Simulation summary

When the reaction Hf(Me2amd)* + H(Me2amd)(g) → Hf(Me2amd)2* + H* (on O) (Me2amd = N,N'-dimethylacetamidinate) at a top Hf atom (originally bonded to 6 O) on bare m-HfO2(-111) surface (1.31 nm² cell) is calculated with RPBE//r2SCAN+rVV10 (remark: not checked against measurements; a state may be metastable), the reaction energy of the ligand's uptake is 1.10 eV.